* RuO4* → RuO3* + O* on Ru(0001) precovered with 7.9 NH/nm², surface cell area 1.02 nm²: rev-vdW-DF2 (remark: the layer rearranges into a higher form than its reference, and a lower one may exist) length of the breaking Ru-O bond in the transition state 2.34 Å, imaginary frequency of the transition state (magnitude, rigid slab) 51 cm-1, q_Bader(ads) at the TS -1.90 e, ZPE(TS) − ZPE(reactant state) -0.02 eV